Simulation summary

DFT (PBE) gives MnSnSe$_3$ (space group R3) (uniaxial [0001] strain of -1%) a volume of 24.6 Å3/atom.

DFT (PBE) predicts that Ruddlesden-Popper Sr$_3$Mo$_2$O$_7$ (-1% biaxial strain parallel to (001)) has a volume of 13.6 Å3/atom.